DFT results

Formula; System; Functional; Remark; IR intensity per cell from the dynamic dipole normal to the surface [km/mol]
alpha-cristobalite SiO2 (101) surface carrying 4.9 × 10¹⁴ single silanols/cm²; band of the O-H stretch of hydrogen-bonded OH bonded to Hf and Si (one mode per cell) at the reacting site before the step O-HfI3* + H → O-HfI2* + HI (earlier: HfI4 binds at O-H and loses I as HI), computational cell 1.6 nm² in area; PBEsol; not checked against measurements; 2.6